DFT (r2SCAN) run on KBaBiO₄ (space group I4mm) finished: energy above hull = 0.0 meV/atom, cohesive energy = 4.20 eV/atom, density = 6.21 g/cm³, formation energy with spin-orbit coupling = -1.770 eV/atom
DFT (r2SCAN) run on La₂TeO₆ (space group P2₁/c) finished: energy above hull = 41 meV/atom, cohesive energy = 5.72 eV/atom, density = 6.01 g/cm³, formation energy with spin-orbit coupling = -2.693 eV/atom